Simulation summary

Crystal	Space group	System	Functional	Mean atomic volume [Å³/atom]
Cd3Zn2STe4	Cm	-1.2% biaxial strain in the (010) plane	r2SCAN	29.9